[GW (G₀W₀@r²SCAN)] In2GaAlP4 (R3m), on the lattice of In2GaAlAs4: calculated minimum vertical band gap = 1.321 eV